formula, symmetry, case, functional, remark, result
rutile (TiO2), -, "Re incorporated on the Ti sublattice, total spin moment of 2 μB in the +1 charge state and 3 μB in the 0 charge state, with a metastable structure in the +1 charge state", HISS, depends on the cell's size; this method missed its lab check, (1+/0) donor level above the valence band 2.68 eV; (1+/0) donor level below the conduction band 1.47 eV
adsorbed Al(CH3)2 on Al-terminated Al3Ta(110) carrying 17.9 pre-adsorbed Ta per nm², -, 1.4 nm² surface supercell, rev-vdW-DF2, this method missed its lab check on clean surfaces, "formation energy (reference species: Al(s), CH4(g), H2(g)) -1.29 eV; change in adsorption energy relative to the clean surface (positive = weaker binding) -1.96 eV"
C, No. 227, "substitutional Au atom, q = 0, S = 3/2, approximately T_d symmetry", HSE06 hybrid DFT, -, summed spin population Σρ(Au) 0.64 electrons; summed spin population Σρ(C) 2.36 electrons
amorphous Ga-Zn oxide (Ga:Zn = 1:2), -, "O atom (neighbours Ga at 1.86 Å (which has 4 O), Zn at 1.88 Å (4 O), Zn at 2.00 Å (4 O)), defect-free, quenched sample 2, 1 eV broadening, energy scale calibrated to ZnO's measured peak", r2SCAN with a full core hole, such values missed their lab check; a learned potential made the glass, O K-edge absorption threshold (taken at a cross-section of 0.25 Mb) 532.14 eV; centroid energy of the O K-edge absorption spectrum between 528 and 548 eV 538.59 eV; O K-edge XANES peak energy (peak 1 of 2) 536.3 eV; absorption peak position E_peak at the O K edge (peak 2 of 2) 543.4 eV